DFT results

Compound  Case  Method  Remark  Energy barrier measured from the isolated adsorbed reactants [eV]
reaction of Al(CH3CH(CH2)CH3)2* with ZrF4* to Al(CH3CH(CH2)CH3)2F* + ZrF3* on the Al-terminated (110) face of D023 ZrAl3  -  optB88-vdW//rev-vdW-DF2  the same calculation in rev-vdW-DF2 missed its lab check; the saddle has no imaginary mode on a rigid slab  0.89
elementary step Rh(1,5-cyclooctadiene)(cyclopentadienyl)* + O* → Rh(cyclo[CH2CH2CHCHCH2CHCHCH])(cyclopentadienyl)* + OH* over Rh(100)  cod: 1,5-cyclooctadiene  rev-vdW-DF2  this method missed its lab check; a lower path, on which other bonds change too, may exist  1.57